First-principles data

HSE06+D3 run on CSe in Pnma finished: calculated minimum direct band gap = 4.315 eV